Computed values

Q: What does transition-state theory on r²SCAN+rVV10 (no better than guessing on published processes) give for the initial uptake of tetrakis(dimethylamido)hafnium after the inhibitor aniline (100 Pa; a layer with a one-molecule gap in each cell wherever it stays) on bare W(110) versus 4H-SiC(0001), with one OH on each top Si atom (p_precursor = 10 Pa) (remark: this method missed its lab check on sticking probabilities; first steps on ideal surfaces, not a film's selectivity; this approach missed its lab check on selectivity; uptake on W(110) may be too high; uptake on hydroxylated SiC may be too high)?
A: The log₁₀ of the uptake selectivity ratio, W(110) over hydroxylated SiC, at 150 °C is 0.0, the log₁₀ of the uptake selectivity ratio, W(110) over hydroxylated SiC, at 250 °C is 0.4 and the log₁₀ of the uptake selectivity ratio, W(110) over hydroxylated SiC, at 350 °C is 2.0.